Calculated properties

Q: What does HSE12s give for ordered Ba0.75Sr0.25 (space group Cmcm, #63)?
A: The calculated bandgap is 0.00 eV.

Q: What does MACE-MPA-0 (machine-learned potential) give for SmN (space group Fm-3m, #225)?
A: The polycrystalline P-wave velocity is 5.892 km s⁻¹, the polycrystalline shear wave velocity is 3.534 km s⁻¹ and the Debye temperature from elastic constants is 459.0 K.